[r2SCAN+rVV10] BeAlReO₆ (P4̄2₁m): net magnetic moment μ = 0.0 Bohr magnetons per atom
[PBE] La₂Pd₉Zn₂Al₆ (R3̄m): net magnetic moment μ = 0.0 Bohr magnetons per atom
[r2SCAN+rVV10] CsLaF4 (P4mm): net magnetic moment μ = 0.0 Bohr magnetons per atom
[PBEsol] Ta₂Cr₃Fe (R3̄m): net magnetic moment μ = 0.2 Bohr magnetons per atom